{"compound": "rhombohedral CdGa₄P₄S", "space_group": "R3m", "system": "S_{P} defect, Wyck. 3a, frac. coords. 0 0 0.05", "method": "r2SCAN with HSE06 band edges", "ε(0/+) − Ev [eV]": 2.34, "Ec − ε(0/+) [eV]": 0.02}
{"compound": "triclinic La₄Cu₆MnS₁₀", "space_group": "P1̄", "system": "(11̄3)-oriented surface, terminated by 2 S over La, from the bulk band edges", "method": "r2SCAN", "IP [eV]": 4.55}
{"compound": "A15 Ti₃Ir", "space_group": "Pm3̄n", "system": "(110)-oriented surface, terminated by Ti over Ti and Ir and, on the other side, terminated by Ti over Ir", "method": "r2SCAN", "mean specific surface energy [J m⁻²]": 2.24, "half the trace of the mean surface stress tensor (tensile positive) [N/m]": 0.6}
{"compound": "Mo₀.₂₃₃V₀.₇₆₇B", "space_group": "Cmcm", "system": "substitutionally disordered alloy", "method": "r2SCAN", "formation energy per atom [eV atom⁻¹]": -0.83}